r2SCAN+rVV10 gives the etch step (*O)3Si(OH) + H2O(g) → (*O)2Si(OH)2 + *OH (H2O breaking the Si-O back bond) on NH$_{2}$-terminated α-cristobalite SiO$_{2}$(101) at 4.9 NH$_{2}$ nm⁻² (1.63 nm² cell) (remark: the surface is metastable, as it has a lower form) a new Si-O bond length in the product of 1.64 Å and a new O-H bond length in the product of 0.97 Å.
r2SCAN+rVV10 gives the band of the N-H stretch of weakly hydrogen-bonded NH bonded to two Si (3 modes per cell) at the reacting site before the step N-H* + HfI4 → N-HfI3* + HI on β-Si$_{3}$N$_{4}$(0001) functionalized with NH$_{2}$ at 6.0/nm² and NH at 6.0/nm² (1.5 nm² cell) (remark: such values missed their lab check in r2SCAN+rVV10) a mean harmonic wavenumber weighted by IR intensity of 3394 cm-1 and a harmonic freq. (deuterated, H → D) of 2479 cm-1.
LAK on r2SCAN geometries predicts that an O atom (bonded to 1 Ga and 3 Zn; to 1 Ga and 2 Zn without the defect; 3.87 Å from the defect) at an O vacancy holding one H (charge +1; as H on metal; the missing O was bonded to 1 Ga and 3 Zn; nearest metals Ga at 1.8 Å, Zn at 2.1 Å, Zn at 2.6 Å, Zn at 2.8 Å and Ga at 3.2 Å) in amorphous gallium zinc oxide with an atomic Ga:Zn ratio of 1:5 (remark: such values missed their lab check; a learned potential made the glass) has a nuclear quadrupole coupling constant C_Q of ¹⁷O of 4.11 MHz.
optB88-vdW//rev-vdW-DF2 predicts that H loss from adsorbed SiH$_{3}$Cl to give SiH$_{2}$Cl* and H* on the Ni/Si termination of NiSi(111) after preadsorption of 2.6 PF$_{3}$/nm² (1.16 nm² cell) (remark: the same calculation in rev-vdW-DF2 missed its lab check on clean surfaces' barriers; the clean surface's value is doubtful) has a ΔΔE_TS (covered − clean, each vs. gas phase) of 0.28 eV.
r2SCAN ΔSCF on r2SCAN+rVV10 geometries predicts that a surface Ta atom (bonded to 5 N, and to Cl of the adsorbate; 0.5 Å below the adsorbate-free surface's top heavy atom; one of 3 alike) beside reacted GaCl3 (split into Cl2Ga (on Ta) and Cl (on Ta)) on clean c-TaN(100) with a distorted structure (coverage 0.65 per nm²) (remark: its lab check passed, but had no case like this; the thin slab distorts; the surface is metastable, as it has a lower form; the slab is probably too thin, so it may be 0.4 eV off; other products may be lower) has a Ta 4f7/2 binding energy shift relative to the substrate peak of 0.02 eV, an initial-state contribution to the Ta 4f7/2 core-level shift relative to the substrate peak of -0.04 eV and a ΔBE_final(Ta 4f7/2) vs. substrate peak of 0.06 eV.
ωB97X-D3(BJ) predicts that the Si(CH$_{3}$)$_{2}$(OCH$_{3}$)$_{2}$ + CH$_{3}$OH → Si(CH$_{3}$)(OCH$_{3}$)$_{3}$ + CH$_{4}$ TS (protolysis, gas phase) (singlet path) has a r(Si–C) for the bond being broken of 2.19 Å, a Si–C Mayer BO (bond being broken) of 0.72, a r(H–O) for the bond being broken of 1.11 Å, a H–O Mayer BO (bond being broken) of 0.56, a r(Si–O) for the bond being formed of 1.86 Å and a Si–O Mayer bond order (forming bond) of 0.63.
harmonic transition-state theory on optB88-vdW//rev-vdW-DF2 predicts that Hf(NH$_{3}$)I$_{3}$* → HfI$_{3}$* + NH$_{3}$* on Hf/N-terminated HfN(100) (remark: the same calculation in rev-vdW-DF2 missed its lab check on barriers; a lower minimum than the products' lies just after the saddle) has a common logarithm of the rate constant of the back reaction in s⁻¹ per site, at 300 °C and unit coverages of 7.4.
rev-vdW-DF2 predicts that the band of the scissor of CH2 bonded to C and N (mixed with the antisymmetric deformation of CH3 bonded to C; one mode per cell) at the reacting site after the step Si-H* + Hf(NEtMe)4 → Si-NEtMe* + HfH(NEtMe)3 on H-saturated Si(100)-2×1 (two H per dimer, one on each Si) (1.2 nm² cell) (remark: not checked against measurements; the product may have lower forms) has an out-of-plane IR intensity per cell of 0.3 km/mol.
RPBE//rev-vdW-DF2 gives the reaction of adsorbed MoI$_{4}$ with adsorbed SiI$_{3}$ to adsorbed MoI$_{3}$ and adsorbed SiI$_{4}$ on Mo/Si-terminated tetragonal MoSi$_{2}$(110) (remark: this method puts whole depositions too far uphill) a reaction energy relative to isolated adsorbed species, without coadsorbate interactions of 1.00 eV.
HSE06 predicts that O vacancy decorated with 2 F atoms near the amorphous SiO$_{2}$/amorphous InGaZnO$_{4}$ interface (0.3 Å into the amorphous SiO2 from interface 1) (remark: one site in one model; its depth differs with its charge; this method missed its lab check) has an E$_{t}$ − E$_{v}$ (+1/0), a-InGaZnO$_{4}$ of 0.77 eV.
HSE06 on r2SCAN geometries gives a Zn atom (with a share of the trapped electrons; neighbours O at 1.93, 1.98 and 2.05 Å; nearest metal In at 2.56 Å; 2.19 Å from the defect) at an O vacancy holding one H (charge -1; as H on metal; the missing O was bonded to 2 In, 1 Ga and 1 Zn; nearest metals Ga at 2.1 Å, In at 2.2 Å, Zn at 2.2 Å, In at 2.4 Å and Zn at 3.2 Å) in In-Ga-Zn oxide (amorphous, 1:3:2 metal atomic ratio) (remark: such values missed their lab check; a learned potential made the glass; it may ionize in a larger cell; metals trap two of the electrons, and in HSE06 such forms are almost never as stable as charge +1) an electric quadrupole interaction constant C_Q(⁶⁷Zn) of 16.2 MHz and an EFG tensor asymmetry of 0.51.
r2SCAN+rVV10 predicts that a freestanding (011)-oriented ZrO$_{2}$ thin film 4 cation layers thick, cut from the ferroelectric orthorhombic Pca2_1 phase (polar axis c, with 3 H2O taken up on each face and 1 × (H⁺ taken off on the positive face and H⁺ added on the negative face) per 38 Å² cell) (remark: not checked against measurements) has a projection of the mid-slab polar displacement onto its bulk direction, normalized by the bulk magnitude of 121 % and a magnitude of the in-plane cation–anion polar displacement at the film center of 0.258 Å.
HSE06 ΔSCF on r2SCAN geometries gives a Ga atom (with a share of the trapped electrons; neighbours O at 1.89, 1.93 and 2.00 Å; nearest metal Zn at 2.45 Å; 3.59 Å from the defect) at interstitial H (charge -1; as a hydroxyl; nearest metals Ga at 2.3 Å, Ga at 2.6 Å, Ga at 2.7 Å, Zn at 3.0 Å and Ga at 3.2 Å) in amorphous gallium zinc oxide with an atomic Ga:Zn ratio of 5:1 (remark: not checked against measurements; a learned potential made the glass; metals trap two of the electrons; includes a lasting rearrangement of the glass; without the cell's charged background, about 0.2 eV higher per unit of positive charge) a Ga 2p binding energy relative to the average for gallium in the defect-free film of -0.32 eV.
PBEsol gives polar orthorhombic (Pca21) ZrO$_{2}$ with Sc on 3.12% of the cation sites and H on 1.56% of the anion sites (stress-free, one quasi-random Zr31ScO63H cell, uniform polarization reversal with the polar and spacer layers swapping roles) (remark: not checked against measurements) a reaction energy of polarization switching, E$_{final}$ − E$_{initial}$, without dopant rearrangement of 9.2 meV per formula unit and a switched charge density along c divided by two (P$_{s}$) of 53.6 μC/cm².
r2SCAN predicts that an extra Hf atom in amorphous Ta39Al14N47 (relaxed from the largest voids, mean over sites) (remark: a learned potential made the glass) has a Q$_{B}$(Hf) at the TS of the lowest-E$_{a}$ hop of 1.74 e, a Hf Bader volume in the transition state for the lowest-barrier migration hop of 13.9 Å^3, a magnetic moment of Hf at the easiest hop's saddle of 0 Bohr magnetons and a shortest interatomic distance to Hf at the saddle point of the minimum-barrier jump of 2.08 Å.
PBEsol ΔSCF on r2SCAN+rVV10 geometries predicts that a surface Cu atom (bonded to 9 Cu, and to Cl of the adsorbate; level with the adsorbate-free surface's top heavy atom; one of 3 alike) beside the adsorbed product of the step TaCl5 → TaCl4* + Cl* on clean Cu(111) (coverage 1.14 per nm²) (remark: its lab check passed, but had no case like this; the product may have lower forms) has a BE(Cu 2p3/2) relative to the Fermi edge with single-line experimental calibration of 932.61 eV and a Cu 2p3/2 binding energy shift relative to the substrate peak of -0.20 eV.